DFT results

Compound; Symmetry; Theory; Remark; E_f [eV atom⁻¹]; lab value
Ca3ZnO4; I4/mmm; DFT-PBEsol; -; -2.58; -
Lu2Si2Se7; C2/m; DFT (r2SCAN); -; -1.01; -
AlSiCN; P3m1; hybrid DFT (HSE06); doubtful: it includes the strain energy of another functional's geometry; -0.90; -
MoZnInF6; P312; mBEEF; -; -2.35; -
SrRhGa3; I4mm; DFT-PBEsol; -; -0.55; -
CdHgZnS3; P3m1; DFT-PBEsol; -; -0.51; -
HfPtPd2; I4/mmm; DFT (LDA); -; -0.94; -
MgCdSSe; P4/mmm; hybrid DFT (HSE06); -; -1.02; -
silicon carbide; I2_12_12_1; DFT-PBEsol; -; 0.55; SiC (cubic, beta, F-43m): formation enthalpy -65.3 kJ/mol (298.15 K)
Ti2TaSn; Cmcm; DFT-PBEsol; -; -0.33; -
In3BAl2Sb6; Pmm2; DFT-PBEsol; -; 0.08; -
sodium thioantimonate; P-43m; PET-OMAD-S (machine-learned potential); -; -0.72; -
Ru2Co2Ni; P2/m; MACE-MPA-0 (machine-learned potential); -; 0.16; -
ordered In1.5Ga0.5S3; R3; MACE-MPA-0 (machine-learned potential); -; -0.50; -
Li5PO; P4/mmm; DFT (r2SCAN); -; -1.13; -
AlClBr2; P1; HSE06+D3(BJ); -; -1.54; -